First-principles data

| Crystal | Symmetry | Functional | Remark | Result |
|---|---|---|---|---|
| Ti2AgNiAl2 | P-6m2 | PET-OMat-S (machine-learned potential) | without LO-TO splitting | top zone-centre optical mode 337 cm-1 |
| MoNiCu2 | P4mm | HISS | - | theoretical band gap 0.00 eV |